Formula & Space group & Case & Method & ΔE$_{f}$ [eV/atom] \\
\hline
In3ZrSn3O12 & P1 & no spin & r²SCAN & -2.04 \\